First-principles data

When alpha-CrO4Sr2 (001) (12.7 Å film) is calculated with DFT-PBE, the near-Fermi-level density of states (DOS, window half-width ≈ 0.2 eV) is 0.428 states/eV per atom, the DOS spin polarization near E_F is 99.02 % and the largest single-site spin moment (m_max) is 1.837 μ_B.
We ran vdW-DF2 on substitutional N on the S site (site 1 of 3) in ordered SnSe1.25S0.75 (space group No. 8) (1 in 6) and found that its calculated ε(lowest unoccupied) − ε(highest occupied) is 0.000 eV.
We ran DFT-PBEsol on W2GeSi3 (space group Pm) and found that its near-Fermi-level density of states (DOS, window half-width ≈ 0.4 eV) is 0.156 states/eV per atom.
We ran DFT-PBEsol on ordered W0.5Mo0.5 (010) (space group No. 65) (4.4 Å film) and found that its near-Fermi-level density of states (DOS, window half-width ≈ 0.2 eV) is 1.058 states/eV per atom.
We ran DFT-PBEsol on the (001) surface of diamond-cubic Ge (space group Fd-3m) (5.8 Å film, hydrogen-capped) and found that its EA is 3.26 eV.
We ran r2SCAN+D3(BJ) on In2Al2P3As (space group Cm) and found that its calculated band gap is 1.68 eV.
When a neutral Si-on-Co antisite in LaCoSi (space group P4/nmm) (24-atom cell) is calculated with DFT-PBEsol, the near-Fermi-level density of states (DOS, window half-width ≈ 0.4 eV) is 0.730 states/eV per atom, the DOS spin polarization near E_F is 12.10 % and the largest single-site spin moment (m_max) is 0.447 μ_B.
When SnSi2 (space group Cm) is calculated with PET-OMAD-S (machine-learned potential), the enthalpy of formation is 0.12 eV/atom.
We ran DFT-PBEsol on the (10-10) surface of AlN (aluminum nitride) (8.1 Å film) and found that its EA is 3.13 eV. As measured, AlN (wurtzite, P63mc) has an electron affinity of 1.9 eV (298 K).
We ran PBE+D3 on ordered In0.375Ga0.125Al0.5P0.75As0.25 (space group No. 6) (remark: doubtful: it includes the strain energy of another functional's geometry) and found that its enthalpy of mixing ΔH_mix from the Pm end members Ga2Al2P3As and In2Al2P3As is 9.070 meV atom⁻¹.
We ran RPBE on the molybdenum indium selenide Mo3InSe3 (space group No. 176) (remark: doubtful: it includes the strain energy of another functional's geometry) and found that its enthalpy of formation is -0.36 eV/atom.
When ordered In0.25Ga0.25Al0.5N (11-20) (space group No. 156) (8.1 Å film) is calculated with DFT-PBE, the EA is 4.15 eV.
When a neutral Si-on-C antisite defect (next to 1 Hf and 3 Si) in C5HfSi4 (space group No. 82) (40-atom cell, from the pure elements) is calculated with vdW-DF-cx (remark: doubtful: it includes the strain energy of another functional's geometry), the formation energy is 3.03 eV.
When the zirconium niobium molybdenum sulfide ZrNbMo4S12 (space group No. 8) is calculated with GFN1-xTB (tight binding), the compression modulus is 51 GPa.
When the (010) surface of Pd-Au-Sn compound PdAuSn8 (space group No. 21) (17.6 Å film) is calculated with DFT (LDA) (remark: doubtful), the near-Fermi-level density of states (DOS, window half-width ≈ 0.2 eV) is 0.470 states/eV per atom.
When CaINiP (space group No. 160) is calculated with DFT-PBE, the net magnetization is 0.14 μB/atom.
We ran DFT-PBEsol on a neutral Ni-on-As antisite defect in nickeline (nickel arsenide) (space group No. 194) (32-atom cell) and found that its near-Fermi-level density of states (DOS, window half-width ≈ 0.4 eV) is 0.632 states/eV per atom.
We ran DFT (r2SCAN) on a two-dimensional crystal of MnP2S5SeSn and found that its average electron effective mass is 1.18 m0.
We ran PET-MAD-S 1.6+D3(BJ) (machine-learned potential) on Lu2YN3 (space group Immm) and found that its cell volume per atom is 13.5 Å3/atom.
We ran DFT-PBEsol on substitutional Zr on the Hf site (site 2 of 2) in hafnium titanium oxide Hf3Ti3O (space group No. 8) (16.7% Zr) and found that its near-Fermi-level density of states (DOS, window half-width ≈ 0.4 eV) is 0.884 states/eV per atom.
When a two-dimensional crystal of AlGa2In3Se3Te3 is calculated with AM05 (remark: doubtful: it includes the strain energy of another functional's geometry), the ΔE_mix vs. isostructural 2D InGaSeTe and 2D InAlSeTe is -2.334 meV atom⁻¹.
We ran HSEsol on Bi2Te3 (bismuth telluride) (space group No. 166) and found that its calculated band gap is 0.50 eV. Measurements on it find a band gap of 0.13 eV (298 K).
We ran DFT-PBEsol on the potassium calcium phosphide K5Ca2P3 (space group No. 139) and found that its cell volume per atom is 30.5 Å3/atom.
We ran rev-vdW-DF2 on the tungsten tantalum sulfide WTaS4 (space group No. 187) and found that its lattice parameter a is 3.243 angstrom and its c-axis lattice parameter is 12.24 angstrom.